crystal & system & functional & remark & reaction energy from the separated reactants to the adsorbed products [eV] \\
\hline
clean Ru(0001) surface & reaction Hf(MeCp)2Me(OMe) → C14H19HfO* + H* (by C-H scission; Hf(MeCp)2Me(OMe) = methoxo(methyl)bis(methylcyclopentadienyl)hafnium) at a full inhibitor layer of pyridine (bound by pyridine → pyridine*; 2.5 per nm²), less one molecule per cell,, slab cell with a surface area of 1.57 nm² & optB88-vdW//r2SCAN+rVV10 & not checked against measurements & -1.77 \\